DFT results

c-Ge (Fd-3m) containing 1.4×10²¹ Al atoms per cm³ on lattice sites (3.12 at.%), periodic array of neutral dopants, at the undoped r2SCAN lattice, no spin-orbit coupling, conduction band edge taken at L / HSE06 on r2SCAN geometries (remark: not checked against measurements) / band velocity relative to the undoped band's (corrected for the array's band folding, at the Fermi surface): 0.99 / spectral weight kept by the unfolded band (at the Fermi surface): 93 % / share of the band on Al (at the Fermi surface): 3.1 % / share of the band on the replaced atom before doping (at the Fermi surface): 3.1 %
InAs (F-43m) with C replacing 3.7% of the As atoms (6.6×10²⁰ cm⁻³), periodic array of neutral dopants, at the undoped r2SCAN+rVV10 lattice, no spin-orbit coupling / TASK on r2SCAN geometries (remark: not checked against measurements) / band velocity relative to the undoped band's (corrected for the array's band folding, at the Fermi surface): 0.97 / spectral weight kept by the unfolded band (at the Fermi surface): 98 % / share of the band on C (at the Fermi surface): 2.2 % / share of the band on the replaced atom before doping (at the Fermi surface): 2.8 %
GaAs (F-43m) with Se on 1.56% of the As sites (3.4×10²⁰ cm⁻³), periodic array of neutral dopants, at the undoped r2SCAN lattice, no spin-orbit coupling / LAK on r2SCAN geometries (remark: not checked against measurements) / band velocity relative to the undoped band's (corrected for the array's band folding, at the Fermi surface): 0.97 / spectral weight kept by the unfolded band (at the Fermi surface): 98 % / share of the band on Se (at the Fermi surface): 4.0 % / share of the band on the replaced atom before doping (at the Fermi surface): 0.6 %
InAs (F-43m) with Mg replacing 3.7% of the In atoms (6.6×10²⁰ cm⁻³), periodic array of neutral dopants, at the undoped r2SCAN+rVV10 lattice, no spin-orbit coupling / DFT-r2SCAN (remark: not checked against measurements) / band velocity relative to the undoped band's (corrected for the array's band folding, at the Fermi surface): 0.96 / spectral weight kept by the unfolded band (at the Fermi surface): 98 % / share of the band on Mg (at the Fermi surface): 0.4 % / share of the band on the replaced atom before doping (at the Fermi surface): 1.0 %